DFT results

r2SCAN meta-GGA run on La2ScS3 [No. 164] finished: shortest Sc–S bond length = 2.67 Å, shortest La–S bond length = 2.90 Å
r²SCAN+rVV10 run on CsSn3Cl8 [No. 8] finished: shortest Sn–Cl bond length = 2.47 Å, shortest Cs–Cl bond length = 3.40 Å
r2SCAN meta-GGA run on Ca5Al2Bi [No. 140] finished: dNN(Al–Al) = 2.63 Å, shortest Ca–Al bond length = 3.18 Å, shortest Ca–Bi bond length = 3.45 Å
r2SCAN meta-GGA run on Ba2Ag3In4Sn [P-4m2] finished: shortest Ag–In bond length = 2.79 Å, shortest In–Sn bond length = 2.93 Å, shortest Ba–In bond length = 3.65 Å
r²SCAN+U run on K5Np2F12 [P-1] finished: shortest Np–F bond length = 2.22 Å, shortest K–F bond length = 2.51 Å
r2SCAN meta-GGA run on Tb2CrN4 [No. 11] finished: shortest Cr–N bond length = 1.70 Å, shortest Tb–N bond length = 2.35 Å
r²SCAN+U+rVV10 run on CsSrMnBr5 [C2/c] finished: shortest Mn–Br bond length = 2.51 Å, shortest Sr–Br bond length = 2.91 Å, shortest Cs–Br bond length = 3.45 Å
r2SCAN meta-GGA run on Mg2RhIn5 [No. 63] finished: shortest Mg–Rh bond length = 2.71 Å, shortest Rh–In bond length = 2.75 Å, dNN(In–In) = 3.06 Å
r2SCAN meta-GGA run on Nb3Ge [P42/n] finished: shortest Nb–Ge bond length = 2.61 Å, dNN(Nb–Nb) = 2.63 Å
r2SCAN meta-GGA run on Sr2Ni2In [No. 71] finished: dNN(Ni–Ni) = 2.42 Å, shortest Ni–In bond length = 2.70 Å, shortest Sr–Ni bond length = 3.12 Å
r²SCAN+rVV10 run on La10Sb3Te3 [No. 189] finished: shortest La–Te bond length = 3.22 Å, shortest La–Sb bond length = 3.23 Å, dNN(La–La) = 3.25 Å
r2SCAN meta-GGA run on NaEuP4O12 [P21/c] finished: shortest P–O bond length = 1.48 Å, shortest Eu–O bond length = 2.36 Å, shortest Na–O bond length = 2.37 Å